Computed values

Calculations on rutile-type ZrO2 in P4_2/mnm with evGW0@r2SCAN yield a calculated energy band gap of 5.55 eV. Measurements on ZrO2 (phase not stated) find a band gap of 5.6 eV.
Calculations on a two-dimensional crystal of rhombohedral VSe2 in R3m (1L) with rVV10 yield a calculated energy band gap of 0.32 eV.